Computed values

| Compound | Space group | Case | Theory | Remark | Result |
|---|---|---|---|---|---|
| α-cristobalite SiO2(101) with 4.9 single silanols per nm² | - | band of the Mo-N stretch of N bonded to two C and Mo (3 modes per cell) at the reacting site before the step O-Mo(NMe2)3* → O-MoH(NMe2)2* + MeN=CH2 (earlier: Mo(NMe2)4 binds at O-H and loses NMe2 as HNMe2), 1.6 nm² cell | r2SCAN+rVV10 | not checked against measurements; less sure, as it couples to atoms that were held | infrared intensity (per cell, field normal to the surface) 12 km/mol |
| a free-standing (001) film of 6 cation layers cut from polar orthorhombic (Pca21) HfO2 | - | polar axis c, 1×2 cell, with 2 × (OH⁻ added on the positive face and H⁺ added on the negative face), doped with 2 N for O and 1 O vacancy per 52 Å² cell, dopants in the outermost cation layer at the polarization's positive face | LDA on r2SCAN+rVV10 geometries | not checked against measurements; includes a lasting rearrangement of the host; sensitive to the arrangement of H | change on doping in the vacuum-level step (polarization's positive face minus polarization's negative face) 0.10 eV |
| the gas-phase protolysis Hf(N(CH3)2)3Cp + N2H4 → Hf(N(CH3)2)2(NH2NH)Cp + HN(CH3)2 | - | - | ωB97M-V//ωB97X-D3(BJ) | this method missed its lab check on activation energies | activation enthalpy at 298 K (from separated reactants, singlet path) 9.5 kJ/mol |
| amorphous In-Ga-Zn-O (In:Ga:Zn = 5:1:6) | - | O atom (neighbours Zn at 1.91 Å (which has 3 O), In at 2.14 Å (6 O), In at 2.20 Å (6 O); 2.99 Å from the defect) at an O vacancy holding one H (charge 0; as H on metal; the missing O was bonded to 1 In, 1 Ga and 1 Zn; nearest metals Zn at 1.7 Å, Ga at 1.8 Å, In at 2.3 Å, Zn at 3.4 Å and Zn at 3.5 Å) | LAK on r2SCAN geometries | not checked against measurements; a learned potential made the glass; it may ionize in a larger cell; this form is never the stable one in HSE06 | isotropic ¹⁷O hyperfine coupling -51.7 MHz; principal ¹⁷O hyperfine value (smallest in size) -40.3 MHz; principal ¹⁷O hyperfine value (middle in size) -40.6 MHz; principal ¹⁷O hyperfine value (largest in size) -74.2 MHz |
| Ge(100)-(2×1), with one OH and one H on each dimer, and every OH on the same side of the row | - | reaction O-H* + SiH(NMe2)3 → O-SiH(NMe2)2* + HNMe2 (first ligand exchange), 1.28 nm² cell | r2SCAN+rVV10 | - | zero-point correction to the activation barrier (from the adsorbed state) 0.03 eV; zero-point correction to the transition-state energy (relative to the separated reactants) 0.06 eV; zero-point correction to the adsorption energy before reaction 0.03 eV; zero-point correction to the reaction energy (from the separated reactants to the separated products) 0.01 eV |
| 4H-silicon carbide | - | Mg_Si-Ga_Si complex, 4H host, defect with charge 0 and Cs point-group symmetry | DFT-r2SCAN | - | mean distance from Mg to 4 C neighbours (for the defect's Mg) 2.111 Å; net spin moment 3 μB |
| Al₃Ru₂ | I4/mmm | Nb diffusion by exchange with a vacancy, initial configuration Nb on Ru site plus V(Ru), ground-state pair has Nb shifted to the Al site | PBEsol on r2SCAN geometries | not checked against measurements; the host rearranges differently round the pair and the lone vacancy | solute-vacancy binding energy (positive if they attract) 0.16 eV |
| magnesium oxide | - | point defect Ge_Mg, total magnetic moment 1 μB for q = +1 and 0 μB for q = 0 | HISS | one charge is never the lowest (negative U); such values missed their lab check | vertical emission energy if radiative (electron capture at charge +1) 1.65 eV; vertical photoionization energy (electron release from charge 0) 5.13 eV; vertical emission energy if radiative (hole capture at charge 0) 2.68 eV; vertical photoionization energy (hole release from charge +1) 6.16 eV |
| iridium | Fm3̄m | [11̄0] step on the (110) surface, vicinal model: unreconstructed (5 5 1̄), single-height steps, terrace width = 9.6 Å | DFT-PBEsol | rough, as it depends on the slab's thickness; such dipoles came out smaller than the few measured ones | step dipole moment per period (positive if it lowers the work function) -0.055 D |
| NH₂/NH-terminated β-Si₃N₄(0001) (6.0 NH₂ nm⁻², 6.0 NH nm⁻²) | - | band of the Si-N stretch of NH2 bonded to Si (mixed with the motion of the slab's own bonds; 7 modes per cell) at the reacting site before the step N-H* + HfI4 → N-HfI3* + HI, supercell cross-section 1.5 nm² | rev-vdW-DF2 | such values missed their lab check in r2SCAN+rVV10 | harmonic wavenumber (intensity-weighted mean) 809 cm-1 |
| wurtzite GaN | P63mc | B on Ga's site next to interstitial N, charge -1, Cs symmetry, local vibrational mode: the 9th highest of 10, in a phonon gap | DFT-r2SCAN | - | share of the mode's kinetic energy (on an N 1.65 Å from the defect's B) 0.43; share of the mode's kinetic energy (on an N 1.48 Å from the defect's N) 0.09; share of the mode's kinetic energy (on the defect's B) 0.08; share of the mode's kinetic energy (on a nearby N) 0.06; share of the mode's kinetic energy (on an N 1.69 Å from the defect's B) 0.05; share of the mode's kinetic energy (on an N 1.70 Å from the defect's B) 0.04 |
| a-GaZnO (Ga:Zn = 1:1) | - | O vacancy holding one H (charge 0; as H on metal; the missing O was bonded to 3 Ga; nearest metals Ga at 1.9 Å, Ga at 2.0 Å, Ga at 2.4 Å, Zn at 2.9 Å and Zn at 3.4 Å) | DFT-HSE06 | not checked against measurements; a learned potential made the glass; it may ionize in a larger cell | energy relative to the mean of the two neighbouring charge states (positive if this form is never stable) 0.75 eV |
| P63mc phase of ZnO incorporating 2.6×10²¹ Mo atoms per cm³ in place of 6.25% of its Zn atoms | - | supercell with periodic neutral dopants, lattice constants from r2SCAN for the undoped host, m site, no spin-orbit | HSE06 on r2SCAN geometries | this method missed its lab check; another form is close in energy, and other methods may prefer it | rise of the absorption edge (undoped host with as many electrons in rigid bands) 1.999 eV; optical effective mass (undoped host with as many electrons in rigid bands) 0.550 m_e; unscreened plasma energy (undoped host with as many electrons in rigid bands) 2.57 eV |
| gas-phase reactant complex of Al(N(CH₃)₂)3 + N₂H₄ -> Al(N(CH₃)₂)2(NH₂NH) + HN(CH₃)₂ (protolysis) | - | singlet spin state | ωB97X-D3(BJ) | - | entropy at 298 K and 1 bar relative to the separated reactants -149.9 J/(mol K); total Hirshfeld charge on the first reactant's atoms -0.26 e |
| diamond cubic Si | Fd-3m | Zn on Si's site next to Zn on Si's site, net spin 2 μB at charge 0 and 1 μB at charge -1 | DD-r2SCAN | the spin is unsure; such values missed their lab check | vertical emission energy if radiative (electron capture at charge 0) 0.81 eV; vertical photoionization energy (electron release from charge -1) 0.90 eV; vertical emission energy if radiative (hole capture at charge -1) 0.25 eV; vertical photoionization energy (hole release from charge 0) 0.34 eV |
| layered hexagonal (held flat) GaN with Zn on 4.17% of the cation sites and Ge on 4.17% of the cation sites | - | stress-free, one quasi-random Ga44Zn2Ge2N48 cell | HSE06 on r2SCAN+rVV10 geometries | not checked against measurements | energy relative to the wurtzite phase 481.0 meV per formula unit |
| TiN(111), with a full layer of NH in the places of the next N | - | surface N atom (bonded to 3 Ti, and to Si of the adsorbate; 0.1 Å above the adsorbate-free surface's top heavy atom) beside the adsorbed product of the step N-H* + SiH(NMe2)3 → N-SiH(NMe2)2* + HNMe2, coverage 1.08 per nm² | RPBE ΔSCF on r2SCAN+rVV10 geometries | its lab check passed, but had no case like this; an idealized termination; the product may have lower forms | core-level N 1s binding energy (from the Fermi level, calibrated to one measured line) 396.41 eV; core-level N 1s binding-energy shift (relative to the substrate's own line) -0.81 eV |
| a-InGaO (In:Ga = 3:1) | - | O atom (bonded to 2 In and 1 Ga; 2.67 Å from the defect) at interstitial H (charge -1; as H on metal; nearest metals In at 1.8 Å, Ga at 2.1 Å, In at 2.7 Å, In at 2.9 Å and In at 3.3 Å) | DFT-r2SCAN | such values missed their lab check; a learned potential made the glass; usually not the lowest form at this charge | quadrupole coupling C_Q of ¹⁷O 4.86 MHz; field-gradient asymmetry η 0.34 |
| the aqueous cleavage of the Ge-O bond of Ge(SiH3)3-OH (a cluster model of SiGe) by H3PO4 | - | 3 further explicit waters, etchant at 1 mol/L, direct path with no adduct | ωB97M-V/C-PCM//B3LYP-D4 | this method missed its lab check; the change with temperature is unreliable | log10 of the Eyring rate per bond in s⁻¹ (80 °C, 1 mol/L of etchant) 2.5; log10 of the Eyring rate per bond in s⁻¹ (160 °C, 1 mol/L of etchant) 2.4 |
| MoSi2 | I4/mmm | Re migration by the interstitial mechanism | DFT-r2SCAN | not checked against measurements | migration barrier (within the (001) plane) 1.46 eV; migration barrier (in all three dimensions) 2.37 eV; energy of the true interstitial above the lowest form, where it takes a host atom's site 0.12 eV; migration barrier as a true interstitial, never resting on a host atom's site 1.34 eV |
| Si diffusion along the coincidence interface of Cu(111) with N-terminated WC-type TaN(0001) | - | matched at 4:3 surface cells, rotated by 30°, TaN strained by -0.6% and -0.6% | RPBE | the same calculation in r2SCAN missed its lab check; an idealized interface | activation energy including any defect formation (along [-101]) 1.00 eV; activation energy including any defect formation (along [1-21]) 1.00 eV; activation energy in the easiest direction minus the bulk's -0.56 eV; activation energy in the easiest direction minus the bulk's, plus the segregation energy -1.04 eV |
| an O vacancy with added N near the interface of SiO2 on the polar faces of GaN | - | 0.7 Å into the amorphous SiO2 from interface 1, the Ga face, (0001), of GaN against SiO2 | TASK | one site in one model; shallow levels aren't counted | stable charge with the Fermi level at the VBM of GaN 0.00 e; stable charge with the Fermi level at the CBM of GaN -1 e |
| a-GaF₃ | - | ligand transfer F* + TiCl4 → Cl* + TiFCl3, which hands Cl to a top Ga atom (originally bonded to 5 F), 1.39 nm^2 surface supercell | RPBE//r2SCAN+rVV10 | not checked against measurements; one site of one small amorphous model | energy of the most strongly bound state found (relative to the separated reactants) -0.72 eV; reaction energy (from the most strongly bound state found to the separated products) 0.14 eV |
| Ti(CH₃)Cl₃* → Ti(CH₂)Cl₃* + H* on Si-terminated C54-TiSi₂(111) (8.8 preadsorbed Si/nm²) | - | cell cross-section 1.36 nm^2 | r2SCAN+rVV10//rev-vdW-DF2 | the same calculation in rev-vdW-DF2 missed its lab check on clean surfaces' barriers; only an estimate, as no saddle converged | activation barrier from the adsorbed reactant 0.99 eV; energy of the transition state relative to the gas-phase reactant 0.50 eV |
| a-InZnO (In:Zn = 2:1) | - | H atom (neighbours In at 1.80 Å (which has 5 O), In at 1.92 Å (5 O); nearest O at 2.56 and 2.63 Å) at interstitial H (charge -1; as H on metal; nearest metals In at 1.8 Å, In at 1.9 Å, Zn at 2.9 Å, In at 3.0 Å and In at 3.2 Å) | LAK on r2SCAN geometries | such values missed their lab check, which had only other elements; a learned potential made the glass; usually not the lowest form at this charge | quadrupole coupling C_Q of ²H 0.074 MHz; field-gradient asymmetry η 0.10 |
| dissociation of adsorbed RuF₃ into adsorbed RuF₂ and F on the Al/Ru-terminated RuAl(110) surface | - | - | r2SCAN+rVV10//rev-vdW-DF2 | this method puts whole depositions too far uphill; the slab's lower magnetic state isn't used | reaction energy (each species adsorbed separately) -0.15 eV |
| c-indium oxide | - | point defect Ag_In, most favourable atomic arrangement for each defect charge | DD-r2SCAN | not checked against measurements | relaxation volume (charge -1, Fermi level at the valence band top) 3.8 Å³; relaxation volume (charge -1, Fermi level at the conduction band bottom) -1.9 Å³ |
| interstitial O in amorphous In-Ga oxide (In:Ga = 1:2) | - | mean over 3 sites with 2 In + 2 Ga around the defect's anion | DFT-HSE06 | a learned potential made the glass; not checked against measurements; it may sooner change its charge at some sites; a lower hop is often missed | lowest single-hop barrier (charge -2, the spare oxide ion moves on) 1.15 eV |
| OH-terminated amorphous InGaZnO₄ (6.9 OH nm⁻²) | - | band of the O-H stretch of OH bonded to Ga (one mode per cell) at the reacting site after the step O-H* + AlMe3 → O-AlMe2* + CH4, supercell cross-section 1.2 nm² | rev-vdW-DF2 | one small patch, and a learned potential made the glass; the product may have lower forms | mean length of the stretching bonds 0.973 Å |
| defect complex of Fe_In and H near the interface of amorphous HfO₂ on amorphous In₂O₃ | - | in the amorphous In₂O₃, 3.0 Å away from interface 1 | DFT-HSE06 | one site in one model; a metastable level; the glass itself may hold the carrier; not checked against measurements | transition level above valence band of amorphous In2O3 (+2/+1) 1.21 eV |
| AlN(0001) with 3/4 ML of F (1 ML = one per top-layer Al atom) | - | C atom (bonded to H, N and C; C-N 1.35 Å, C-C 1.37 Å) of intact adsorbed pyridine, surface coverage 1.00 nm⁻² | PBEsol ΔSCF on r2SCAN+rVV10 geometries | its lab check passed, but had no case like this; the slab has an unscreened polarization field; the slab's own field lowers the top's lines by roughly 0.55 eV against the substrate's; a bond of the surface opens | core-level C 1s binding energy (from the vacuum level of the adsorbate-free surface, calibrated to one measured line) 291.87 eV |
| Ti(0001) slab with a single Ag-for-Ti substitution at 4.5 Å depth | - | - | r2SCAN+rVV10 on rescaled rev-vdW-DF2 geometries | the same calculation in rev-vdW-DF2 missed its lab check on pure metals; magnetic, but relaxed without spin | substitution energy (Ag taken from solid Ag, Ti returned to solid Ti) 0.27 eV |